DFT results

We ran r2SCAN on tetragonal Sr2Ga7Sn (P-4m2, tetragonal) and found that its calculated band gap with spin-orbit coupling is 0.00 eV. When rhombohedral BiScO3 (bismuth scandate) (R-3, rhombohedral) is calculated with r2SCAN + spin-orbit coupling, the valence spin splitting is 0.00 meV, the valence spin splitting coefficient α is 0.00 eV Å, the conduction spin splitting is 0.00 meV and the conduction spin splitting coefficient α is 0.00 eV Å. We ran r2SCAN on Cu2PtGa (P4/mmm) and found that its mean Bader charge (Cu) is 0.15 e, its mean Bader charge (Pt) is -0.91 e and its mean Bader charge (Ga) is 0.61 e. When alpha-PdBi2 (C2/m) is calculated with r2SCAN, the states at Fermi level with spin-orbit coupling is 0.38 per eV per atom. We ran r2SCAN on monoclinic Ag5InSn (C2/c, monoclinic) and found that its mean Bader charge (Ag) is -0.12 e, its mean Bader charge (In) is 0.40 e and its mean Bader charge (Sn) is 0.21 e. We ran HSE06 on orthorhombic Bi3AlO6 (Cmc21, orthorhombic) and found that its calculated band gap is 3.70 eV. We ran r2SCAN+U on CeEuAl3O7 (Cmm2) and found that its mean Bader charge (Ce) is 2.18 e, its mean Bader charge (Eu) is 1.65 e, its mean Bader charge (Al) is 2.55 e and its mean Bader charge (O) is -1.64 e. When orthorhombic CaSc2Te4 (Imma, orthorhombic) is calculated with r2SCAN+rVV10, the distance to the next valence band is 0.00 eV. We ran r2SCAN on trigonal U2N3 (uranium sesquinitride) (P-3m1, trigonal) and found that its states at the Fermi level per eV per atom of its element (U 6d) is 0.053, its states at the Fermi level per eV per atom of its element (U 5f) is 0.80 and its states at the Fermi level per eV per atom of its element (N 2p) is 0.013. We ran r2SCAN on monoclinic Au8Zn2Sn (C2/m, monoclinic) and found that its volume is 18.1 Å³ per atom. When rhombohedral FrBrCl2 (R-3m, rhombohedral) is calculated with HSE06, the calculated band gap is 3.62 eV. When tetragonal MnCuAl2 (P4/mmm, tetragonal) is calculated with r2SCAN, the colour CIELAB (L*) is 81, the colour CIELAB (a*) is 0.00, the colour CIELAB (b*) is -2 and the colour CIELAB (C*) is 2.